DFT results

We ran RPBE + harmonic transition-state theory on rescaled r2SCAN geometries and vibrations on H migration by the interstitial mechanism in Re [P63/mmc] (no tunneling, in the fastest direction, along [001], under 1 bar of H2, as if the solution stayed dilute and no compound formed) (remark: the same calculation in r2SCAN missed its lab check on activation energies) and found that its base-10 logarithm of the permeability in atoms per meter per second at 100 °C is 8.2, its base-10 logarithm of the permeability in atoms per meter per second at 400 °C is 13.1 and its base-10 logarithm of the permeability in atoms per meter per second at 800 °C is 15.4. When F at an interstitial site of the Σ5 (310)[001] symmetrical tilt boundary in CsCl-structured IrAl (most stable interstitial segregation site, A = 0.85 nm² per solute atom) is calculated with r²SCAN (remark: not checked against measurements), the energy of the segregated solute minus that of the solute at an interstitial site in bulk IrAl is -4.06 eV. We ran r2SCAN molecular dynamics on the recoil ejection of H from the surface of initially bare Cu(111), then modified (added H: 4.6 per nm²) (kick along the outward normal to the H atom, which has 3 H-Cu bonds to the surface and is outermost, 0.66 nm² cell at 0 K, one trajectory after a recoil of 2.782 eV) and found that its restoring force on H at 2.41 fs is 1.71 eV/Å, its restoring force on H at 5.31 fs is 1.91 eV/Å, its restoring force on H at 9.61 fs is 0.84 eV/Å and its restoring force on H at 15.12 fs is 0.36 eV/Å. We ran r2SCAN+rVV10 on rescaled rev-vdW-DF2 geometries on atomic S on the Si-terminated C54-TiSi2(111) surface (axes a < b < c, 1.5 S atoms/nm², most stable site) (remark: the same calculation in rev-vdW-DF2 missed its lab check on pure metals; the clean surface is partly reconstructed) and found that its E_ads(S) vs. H₂S(g) − H₂(g) (exothermic if < 0) is -1.32 eV. We ran PBEsol ΔSCF on r2SCAN+rVV10 geometries on a surface W atom (bonded to H and 10 W, and to C and Ga of the adsorbate; level with the adsorbate-free surface's top heavy atom) beside reacted GaEt3 (split into C4H10Ga (on W) and C2H5 (on W)) on clean W(110) surface (surface concentration Γ = 0.88 nm⁻²) (remark: its lab check passed, but had no case like this; other products may be lower) and found that its W 4f7/2 binding energy (referenced to the Fermi level, calibrated to one measured line) is 31.29 eV and its W 4f7/2 chemical shift referenced to the substrate's own W 4f7/2 line is -0.10 eV. When gaseous Ga(C5Me5)Me (name: methyl(pentamethylcyclopentadienyl)gallium) is calculated with binary-encounter-Bethe (BEB) theory on Hartree-Fock orbitals with an ωB97M-V threshold (remark: not checked against measurements), the electron-impact TICS at 50 eV is 28.8 Å², the electron-impact TICS at 70 eV is 30.3 Å², the electron-impact TICS at 100 eV is 29.4 Å², the electron-impact TICS at 200 eV is 23.3 Å², the electron-impact TICS at 500 eV is 13.7 Å² and the electron-impact TICS at 1000 eV is 8.39 Å². We ran HSE06 ΔSCF on r2SCAN+rVV10 geometries on a surface Al atom (bonded to 5 O; 1.4 Å below the adsorbate-free surface's top heavy atom) beside intact adsorbed TaCl5 on hydroxylated α-Al₂O₃(0001) surface with 15.3 bridging OH groups per nm² (surface concentration Γ = 0.73 nm⁻²) (remark: its lab check passed, but had no case like this; a bond of the surface opens) and found that its Al 2p3/2 chemical shift referenced to the substrate's own Al 2p3/2 line is 0.48 eV. We ran LAK on r2SCAN geometries on an O atom (bonded to 1 In, 1 Ga and 1 Zn at 1.81 to 2.07 Å) in amorphous InGaZnO4 of low density (5.53 g/cm³) (defect-free, quenched sample 2) (remark: such values missed their lab check; a learned potential made the glass) and found that its C_Q(¹⁷O) is 4.55 MHz. When a W atom (bonded to 6 C) of intact adsorbed W(CO)6 on bare Pnma-NiSi(010) (shortest cell edge along b) (surface concentration Γ = 0.89 nm⁻²) is calculated with r2SCAN+rVV10 (remark: the thin slab distorts; the surface is metastable, as it has a lower form; a bond of the surface opens), the minimum bond distance r_min(W–C) is 1.99 Å, the longest W–C bond length is 2.36 Å and the height h above the top non-H atom of the adsorbate-free slab is 2.5 Å. When an O atom (bonded to 4 Zn; 2.95 Å from the defect) at interstitial H (charge -1; as a hydroxyl; nearest metals Zn at 2.5 Å, Zn at 2.5 Å, Zn at 2.5 Å, Zn at 2.6 Å and Zn at 3.1 Å) in amorphous In-Ga-Zn oxide (In:Ga:Zn = 1:1:4) is calculated with r²SCAN (remark: such values missed their lab check; a learned potential made the glass; metals trap two of the electrons, and in HSE06 such forms are almost never as stable as charge +1; the sign means little, as η is near 1), the C_Q(¹⁷O) is 3.29 MHz and the ηQ is 0.94. When the gas-phase reaction BH2(NEtMe) → BH2(NHMe) + C2H4 is calculated with ωB97M-V//PBE0-D3(BJ) (remark: not checked against measurements), the one-step enthalpy of the transition state relative to the reactants at 298 K is 364.9 kJ/mol, the one-step free-energy barrier, ΔG‡, at T = 298 K and p = 1 bar is 361 kJ/mol, the one-step free-energy barrier, ΔG‡, at T = 500 K and p = 1 bar is 358 kJ/mol and the one-step free-energy barrier, ΔG‡, at T = 700 K and p = 1 bar is 354 kJ/mol. When the gas-phase dissociation Ge(OH)(Me-amd)⁻ (rearranged) → Ge(Me-amd)⁻ (rearranged) + OH (Me-amd: N,N'-dimethylacetamidinato) is calculated with ωB97M-V//ωB97X-D3(BJ) (remark: not checked against measurements), the dissociation energy at 0 K is 4.20 eV. When [Cu(H₂O)₆]²⁺ + CH₂N₅⁻ = [Cu(CH₂N₅)(H₂O)₅]⁺ + H₂O (aqueous) (ligand, in any protonation state: 5-aminotetrazolate) is calculated with ωB97M-V/SMD//B3LYP-D4 with 12 explicit outer waters (remark: this method missed its lab check; the method's mean absolute error on like measurements is 1.8 log units; a structure keeps a stray imaginary mode), the base-10 logarithm of the binding constant K at 25 °C is 5.7 and the standard molar Gibbs energy of reaction at 25 °C is -32.5 kJ/mol. When the Ti–Os pair (neutral atoms, isolated) (lowest electronic state found, relative to the separated-atom limit) is calculated with scalar-relativistic Hartree-Fock (remark: not checked against measurements), the interatomic potential at 0.3 Å is 9373.9 eV, the interatomic potential at 0.35 Å is 6267.7 eV, the interatomic potential at 0.4 Å is 4286.0 eV, the interatomic potential at 0.45 Å is 3000.9 eV, the interatomic potential at 0.5 Å is 2156.1 eV and the interatomic potential at 0.6 Å is 1184.7 eV. When the SnF₃(OH₂) + F⁺ + 2e⁻ channel in the electron ionization of gas-phase SnF₄(OH₂) is calculated with ωB97M-V//ωB97X-D3(BJ) (remark: not checked against measurements), the thermodynamic threshold energy at 0 K is 22.12 eV. We ran HISS on Cu(Hf) in ordered Hf₀.₅Zr₀.₅O₂ [Pc, monoclinic] (spin-polarized, total moment 2 μB at charge state -1 and 1 μB at charge state -2) (remark: such values missed their lab check) and found that its vertical emission energy for recombination of a conduction band electron with the defect in charge state -1 is 3.73 eV and its E_abs for electron photoemission to the conduction band from q = -2 (vertical) is 5.90 eV. When B on C's site in 4H-SiC [P63mc] (4H polytype, charge -1, C3v symmetry, atom: the defect's B, with 4 Si as neighbours) is calculated with r²SCAN, the on-site force constant along the stiffest axis (all other atoms fixed) is 27.1 eV/Å², the self-force constant along the middle principal axis with the rest of the lattice frozen is 26.9 eV/Å² and the smallest eigenvalue of the on-site force-constant matrix with all other atoms held fixed is 26.7 eV/Å². When gaseous GeF(NH2)3⁺ (doublet, cation of: triaminofluorogermane) is calculated with ωB97X-D3(BJ), the zero-point vibrational energy is 2.177 eV. We ran rev-vdW-DF2 on Ti(NH₂)(HI)* formation from Ti(NH₃)I* on N/Ti-terminated TiN(100) (remark: this method puts whole depositions too far uphill) and found that its reaction energy for separately adsorbed reactants and products is 1.26 eV. We ran harmonic transition-state theory on optB88-vdW//rev-vdW-DF2 on the reaction MoH2(Cp)* → MoH(Cp)* + H* on Si-terminated hexagonal MoSi2(10-11) (remark: the same calculation in rev-vdW-DF2 missed its lab check on barriers) and found that its log10 k_fwd (s⁻¹) at 200 °C is 11.0, its log10 k_fwd (s⁻¹) at 300 °C is 11.4, its log10 k_fwd (s⁻¹) at 400 °C is 11.7 and its log10(k_rev/s⁻¹) at 300 °C, per site at unit coverages is 9.2. When Ni diffusing by the vacancy mechanism in tungsten carbide [P6̄m2, hexagonal] (occupying the C lattice site, associated with a missing C atom) is calculated with RPBE on r2SCAN geometries (remark: the same calculation in r2SCAN missed its lab check), the extrinsic diffusion activation energy (fixed vacancy concentration) is 2.09 eV. When gaseous Fe(CO)4⁻ (doublet, anion of: tetracarbonyliron) is calculated with ωB97X-D3(BJ), the zero-point vibrational energy is 0.890 eV. When the gas-phase dissociative ionization e⁻ + InMe2(NH3) → InMe(NH3)⁺ + CH3 + 2 e⁻ is calculated with B2GP-PLYP-D3(BJ)//ωB97X-D3(BJ) (remark: not checked against measurements), the thermodynamic threshold energy at 0 K is 7.71 eV. We ran r2SCAN+rVV10 on B(OiPr)3 adsorbed on α-cristobalite SiO2(101) with 4.9 single silanols per nm² (adsorbed without dissociation, 0.61/nm²) (remark: this method missed its lab check) and found that its Ead (negative values indicate attraction to the surface) is -0.98 eV. We ran r2SCAN ΔSCF on r2SCAN+rVV10 geometries on a surface Mo atom (bonded to 2 O and 10 Mo, and to Ge of the adsorbate; 1.1 Å below the adsorbate-free surface's top heavy atom) beside reacted GeH4 (split into GeH3 (on Mo) and H (on Mo)) on (110) surface of molybdenum with a 2×1 superstructure of oxygen in threefold hollows at half-monolayer coverage (surface concentration Γ = 0.89 nm⁻²) (remark: its lab check passed, but had no case like this; other products may be lower) and found that its Mo 3d5/2 binding energy (referenced to the Fermi level, calibrated to one measured line) is 228.23 eV, its Mo 3d5/2 chemical shift referenced to the substrate's own Mo 3d5/2 line is 0.34 eV, its initial-state Mo 3d5/2 chemical shift referenced to the substrate signal is 0.43 eV and its ΔBE_final(Mo 3d5/2) vs. substrate peak is -0.09 eV. We ran r²SCAN on amorphous Ta₂N with one Ta atom replaced by Al (site average) (remark: not checked against measurements; a learned potential made the glass; sites were chosen for an easy hop of the host's atom) and found that its binding energy to a neighboring Ta vacancy (positive = attractive) is 0.03 eV, its migration energy for exchange with a neighbouring Ta vacancy is 0.43 eV and its ΔQ relative to Ta self-diffusion (ΔEm − Eb, vacancy mechanism, Eb > 0 for attraction) is -0.39 eV. We ran ωB97M-V/SMD//B3LYP-D4 on HO₂⁻ oxidation of the germanium–hydrogen bond of GeH(GeH₃)₂-H, a cluster representing germanium, in aqueous medium (4 additional explicit water molecules, 1 M etchant, single-step oxidation) (remark: this method missed its lab check; the change with temperature is unreliable; B3LYP-D4 and ωB97M-V disagree, so the saddle may be misplaced; probably too high, as this functional overestimates saddles with a long O-O bond; ωB97M-V's barriers for Ge and SiGe are far above those from measured etch rates) and found that its Gibbs free energy of activation ΔG‡ at 80 °C for the greatest climb from the reactants or any previously reached minimum is 140.2 kJ/mol and its log₁₀(k_TST/s⁻¹) per bond (80 °C, [etchant] = 1 M) is -7.9. We ran transition-state theory on ωB97M-V//PBE0-D3(BJ) on the gas-phase reaction CaEt2 → CaHEt + C2H4 (remark: not checked against measurements; the saddle lies below the separated products) and found that its log10 of the first-order rate coefficient at the high-pressure limit, in s⁻¹, at 200 °C is 4.8, its log10 of the first-order rate coefficient at the high-pressure limit, in s⁻¹, at 300 °C is 6.3 and its log10 of the first-order rate coefficient at the high-pressure limit, in s⁻¹, at 400 °C is 7.4. We ran rev-vdW-DF2//r2SCAN+rVV10 on the reaction OH(surface) + HCl(g) → Cl(surface) + H2O(g) on hydroxylated MgO(111), with 13.1 bridging OH per nm², after replacing 6.6 OH per nm² by Cl (0.92 nm² cell) (remark: not checked against measurements) and found that its mean ΔE_rxn from zero up to this coverage is 0.19 eV and its average reaction energy from 3.3 per nm² to this coverage is 0.56 eV. We ran scalar-relativistic LDA on the B–Ir pair (neutral atoms, isolated) (CM-frame energies, classical scattering off the repulsive wall of the lowest electronic state found) (remark: not checked against measurements) and found that its diffusion cross section at 100 eV is 2.45 Å², its diffusion cross section at 300 eV is 1.48 Å², its diffusion cross section at 1000 eV is 0.727 Å² and its diffusion cross section at 3000 eV is 0.334 Å². We ran GGA-PBEsol on V_MoV_Si in trimolybdenum silicide [Pm3̄n, cubic] (remark: the same calculation in r2SCAN missed its lab check on diffusion in compounds) and found that its effective energy of formation of the defect at 300 °C, stoichiometric crystal is 5.28 eV. We ran r²SCAN on glide on (111) with slip vector 1/6[112̄] in palladium [Fm3̄m, cubic] and found that its magnitude of the slip vector is 1.596 Å.